DFT results

| Formula | Space group | Case | Theory | Remark | Result |
|---|---|---|---|---|---|
| Li3Ru | P63/mmc | - | hybrid DFT (HSE06) | - | density of states N(E) averaged over approximately E_F ± 0.2 eV 0.426 states/eV per atom; spin polarization ratio near the Fermi energy -60.41 %; highest spin magnetic moment among all atomic sites 1.543 μB |
| BaCa2C3N6 | C2/m | - | DFT-PBEsol | - | K_0 66 GPa |
| ordered PbSe0.75S1.25 | Cm, no. 8 | - | DFT (r2SCAN) | - | average volume per atom 27.7 Å^3/atom |
| CuGa2AsTe2 | I-4m2 | - | DFT (LDA) | without LO-TO splitting | ω_max(Γ) 257 cm^-1 |
| Li2HgSnSSe3 | Cm, no. 8 | - | v2-sregTM | - | electron effective mass m* 0.17 m_e |
| Sc3Ru2Cd | P4/mmm | - | rSCAN | - | calculated bandgap energy 0.00 eV |
| Ir2AgAuSn8 | I4/mmm, no. 139 | - | hybrid DFT (HSE06) | - | average volume per atom 23.1 Å^3/atom |
| LiAgAl2Te2Se2 | C2, no. 5 | - | DFT-PBEsol | - | transverse sound velocity v_t of the polycrystalline aggregate 1.875 km s⁻¹; elastic Debye temperature θ_D 211.2 K |
| ordered BaS0.5Se0.5 | R-3m, no. 166 | -2.4% uniaxial strain along [0001], other dimensions held | DFT-PBEsol | - | strain energy 4.196 meV per atom; uniaxial stress (+ tensile, − compressive) -1.593 GPa |
| MnMg3Se4 | P-42m, no. 111 | - | hybrid DFT (HSE06) | - | magnetic moment per atom 0.00 μB/atom |
| ZnAl | R-3m, no. 166 | - | vdW-DF-cx | doubtful | average Fermi velocity 11.49 10⁵ m/s |
| ordered AlP0.25As0.75 | R3m, no. 160 | - | DFT (r2SCAN) | - | cell parameter a 3.977 Å; c-axis length 38.97 Å; mass density 3.393 g/cm3; avg. NN distance r_NN 2.422 Å; min. P–1NN distance 2.373 Å; d_max from P to its first coordination shell 2.413 Å |